We ran r²SCAN on an O atom (bonded to 2 In and 2 Ga; 3.74 Å from the defect) at an O vacancy (charge 0; the missing O was bonded to 3 In and 1 Ga; nearest metals Ga at 1.6 Å, In at 2.1 Å, In at 2.6 Å, In at 2.6 Å and Ga at 3.6 Å) in indium gallium oxide (amorphous, 1 In per 1 Ga) (remark: such values missed their lab check; a learned potential made the glass) and found that its quadrupole coupling C_Q of ¹⁷O is 2.47 MHz and its field-gradient asymmetry η is 0.37. We ran rev-vdW-DF2 on atomic F on the Ni-terminated δ-Ni2Si(100) surface (axes b < a < c, the most weakly bound atom of an adsorbed layer of 5.7 F atoms/nm² (3 per cell), with the others left on the surface, most stable site) and found that its height of F above the clean surface's top atoms is 1.14 Å, its distance from F to the nearest Si is 1.66 Å, its distance from F to the nearest other F of the layer is 3.66 Å and its Bader charge of F is -0.82 e. When the aqueous cleavage of the Si-N bond of Si(NH2)3-NH2 (a cluster model of silicon nitride) by OH⁻ (6 further explicit waters, etchant at 1 mol/L, associative path) is calculated with LC-ωPBE-D3(BJ)/SMD//B3LYP-D4 (remark: this method missed its lab check; ωB97M-V's Si-N barriers are far below those from measured etch rates), the Gibbs energy barrier at 25 °C (largest rise from the reactants or any minimum reached first) is 51.4 kJ/mol and the log10 of the Eyring rate per bond in s⁻¹ (25 °C, 1 mol/L of etchant) is 3.8. We ran DD-PBE0 on a-In-Si-Zn-O (In:Si:Zn = 3:1:2) containing an H_i defect (remark: a learned potential made the glass; not checked against measurements) and found that its standard deviation over samples of the transition level (+1/-1, between each charge's most stable site, counting only the hydride at -1) is 0.15 eV. We ran HSE06 on Cr incorporated on the Al sublattice (CrAl) in aluminum nitride (AlN) (charge -1, spin 2, about C3v symmetry, nucleus: N with 3 Al at 1.86 Å and 1 Cr at 2.03 Å, 2.03 Å from the atom with the most spin) and found that its principal ¹⁴N hyperfine value (smallest in size) is -1.83 MHz, its principal ¹⁴N hyperfine value (middle in size) is -1.83 MHz, its principal ¹⁴N hyperfine value (largest in size) is -3.09 MHz and its core-polarization part of the isotropic ¹⁴N hyperfine coupling is 0.04 MHz. When a suspended 6-cation-layer-thick TiO2 membrane cut parallel to the (101) plane of anatase (I41/amd) (p(2×1), clean surfaces, 1 Ba on Ti sites plus 1 O vacancy per 39 Å², dopants one cation layer below the surface) is calculated with LDA on r2SCAN+rVV10 geometries (remark: not checked against measurements), the solution energy (taking up rock-salt BaO and giving off rutile TiO2) is 0.443 eV per Ba and the change on doping in the vacuum-level step (face near the dopants minus far face) is 0.27 eV. When an O atom (bonded to 1 In, 1 Ga and 1 Zn; 3.65 Å from the defect) at interstitial H (charge +1; as a hydroxyl; nearest metals Ga at 2.4 Å, Ga at 2.6 Å, Ga at 2.8 Å, In at 3.1 Å and Zn at 3.1 Å) in In-Ga-Zn oxide (amorphous, 2:1:1 metal atomic ratio) is calculated with HSE06 on r2SCAN geometries (remark: such values missed their lab check; a learned potential made the glass), the quadrupole coupling C_Q of ¹⁷O is 5.51 MHz. We ran HSE06 on r2SCAN geometries on a Ga atom (bonded to 4 O; 3.95 Å from the defect) at an O vacancy holding one H (charge +1; as H on metal; the missing O was bonded to 3 Ga; nearest metals Ga at 1.6 Å, Ga at 1.9 Å, Ga at 2.3 Å, Ga at 3.2 Å and Ga at 3.6 Å) in gallium zinc oxide (amorphous, 5 Ga per 1 Zn) (remark: such values missed their lab check; a learned potential made the glass; includes a lasting rearrangement of the glass) and found that its quadrupole coupling C_Q of ⁷¹Ga is -14.0 MHz. We ran r²SCAN on a Ga atom (neighbours O at 1.84, 1.86, 1.91 and 1.94 Å; nearest metal Ga at 2.81 Å; 4.01 Å from the defect) at an O vacancy with two H 3.0 Å away (charge +1; as H2; the missing O was bonded to 1 Ga and 2 Zn; the metals nearest to the vacant site are Ga at 1.8 Å, Zn at 2.6 Å, Zn at 2.8 Å, In at 3.1 Å and Ga at 3.7 Å) in amorphous InGaZnO4 with a low mass density of 4.75 g cm⁻³ (remark: a learned potential made the glass; the structure isn't a minimum in HSE06; this form is never the stable one in HSE06) and found that its net s spin on the atom (in its PAW sphere) is 0.002 electrons, its net p spin on the atom (in its PAW sphere) is -0.001 electrons and its net d spin on the atom (in its PAW sphere) is 0.002 electrons. We ran LAK on r2SCAN geometries on an O atom (bonded to 1 Ga and 2 Zn; 3.88 Å from the defect) at interstitial H (charge -1; as H on metal; nearest metals Zn at 1.6 Å, Zn at 1.8 Å, Ga at 2.5 Å, Zn at 3.1 Å and In at 3.2 Å) in In-Ga-Zn oxide (amorphous, 1:3:6 metal atomic ratio) (remark: such values missed their lab check; a learned potential made the glass; usually not the lowest form at this charge) and found that its quadrupole coupling C_Q of ¹⁷O is -4.23 MHz. We ran r2SCAN+rVV10 on a neutral Si atom on Al's site in adsorbate-free AlAs(110) (1.36 nm² surface cell) (remark: this method missed its lab check) and found that its segregation energy from the sixth atomic layer to the top atomic layer (negative if favourable) is -0.84 eV, its segregation energy from the sixth atomic layer to the second atomic layer (negative if favourable) is -0.46 eV, its segregation energy from the sixth atomic layer to the third atomic layer (negative if favourable) is -0.37 eV and its segregation energy from the sixth atomic layer to the fourth atomic layer (negative if favourable) is -0.24 eV. When a N–Fe defect pair (N_i–Fe_Ga) in gallium nitride (GaN) (charge -1, spin 3/2, about Cs symmetry, nucleus: N with 3 Ga at 1.91 Å and 1 Fe at 2.10 Å, 2.1 Å from the atom with the most spin) is calculated with HSE06, the isotropic ¹⁴N hyperfine coupling a is 6.13 MHz, the axial ¹⁴N hyperfine coupling b (A∥ = a + 2b) is 0.84 MHz, the quadrupole coupling eQVzz/h of ¹⁴N is -1.21 MHz, the field-gradient asymmetry η is 0.05, the net spin on the atom (in its Voronoi cell) is 0.065 electrons and the net s spin on the atom (in its PAW sphere) is 0.006 electrons.